Computed values

formula, symmetry, system, theory, remark, result
amorphous In-Ga-O with In:Ga = 1:1, -, "O atom (neighbours Ga at 1.80 Å (which has 4 O), In at 2.05 Å (5 O), In at 2.21 Å (6 O)), undefected host, quenched structure no. 8, broadening width 1 eV, energies corrected to reproduce the experimental peak in ZnO", r2SCAN with a full core hole, such values missed their lab check; a learned potential made the glass, leading-edge position of the O K-edge XAS at σ_abs = 0.25 Mb 532.04 eV; centre of gravity of the oxygen K-edge X-ray absorption spectrum over 528–548 eV 538.72 eV; O K-edge NEXAFS peak position (1st of 3) 533.9 eV; O K-edge XAS peak position (peak 2 of 3) 537.8 eV; energy of the 3rd of 3 peaks in the O K-edge XAS spectrum 540.0 eV
trinickel aluminide, "Pm-3m, no. 221", "Br bound to the Al vacancy, Br coordinated by 12 Ni", PBEsol on rescaled r2SCAN geometries, "not checked against measurements; run without spin, though r2SCAN would give the crystal moments; the small cell strains the interstitial, raising its energy", "binding energy of interstitial bromine to the vacancy excluding ZPE (positive for attraction) 5.34 eV; trapping energy of interstitial bromine at the vacancy (positive if trapping is favourable, including r2SCAN zero-point energy) 5.38 eV"